Computed values

Formula, Symmetry, Functional, Remark, Result
Ta6AuSb, No. 200, DFT-PBE, -, highest zone-centre vibration of the computed cell 200.2 cm⁻¹
SnGeSi2O8, No. 6, rigid-ion Morse (force field), -, highest zone-centre vibration of the computed cell 968.7 cm⁻¹; energy of mixing from SnSiO4 and GeSiO4 in the Pmn21 structure 14.85 meV/atom
Cs2SnBrCl2I3, No. 8, PET-OMAD-S (machine-learned potential), -, highest zone-centre vibration of the computed cell 265.4 cm⁻¹; energy of mixing from Cs2SnCl3I3 and Cs2SnBr3I3 in the Fmm2 structure -0.030 meV/atom
GaB3SbP3, No. 160, DFT-PBEsol, -, highest zone-centre vibration of the computed cell 691.0 cm⁻¹; energy of mixing from GaB3P4 and GaB3Sb4 in the P-43m structure 91.20 meV/atom
ZnCdTe2, No. 115, PW91, -, highest zone-centre vibration of the computed cell 161.1 cm⁻¹; energy of mixing from ZnTe and CdTe in the F-43m structure 11.13 meV/atom
cubic cadmium telluride, -, PET-MAD-S 1.6 (machine-learned potential), -, highest zone-centre vibration of the computed cell 139.0 cm⁻¹
In3GaO6, No. 146, DFT-PBEsol, -, highest zone-centre vibration of the computed cell 607.9 cm⁻¹; energy of mixing from In2O3 and Ga2O3 in the R-3c structure 19.14 meV/atom
KRbPd3Te4, No. 43, MACE-MPA-0 (machine-learned potential), -, highest zone-centre vibration of the computed cell 184.7 cm⁻¹; energy of mixing from Rb2Pd3Te4 and K2Pd3Te4 in the Fddd structure 1.190 meV/atom
akimotoite (magnesium metasilicate), No. 148, DFT-PBE, -, highest zone-centre vibration of the computed cell 758.6 cm⁻¹
Mg2HfTiO6, No. 160, DFT-PBE, -, highest zone-centre vibration of the computed cell 846.8 cm⁻¹; hole mass (harmonic mean over directions) 1.660 m_e
Ga4SbP3, P-43m, GFN1-xTB (tight binding), -, highest zone-centre vibration of the computed cell 294.5 cm⁻¹
Zn2SeTe, No. 156, DFT-PBEsol, -, highest zone-centre vibration of the computed cell 214.7 cm⁻¹
NaLiCl2, No. 123, DFT-PBEsol, doubtful, highest zone-centre vibration of the computed cell 248.8 cm⁻¹
Ca2In2SbAs, No. 6, DFT-PBEsol, -, highest zone-centre vibration of the computed cell 207.3 cm⁻¹
SnO2, P42/nmc, DFT-r2SCAN, -, highest zone-centre vibration of the computed cell 736.1 cm⁻¹
ScAlN2, No. 59, DFT (LDA), -, highest zone-centre vibration of the computed cell 698.0 cm⁻¹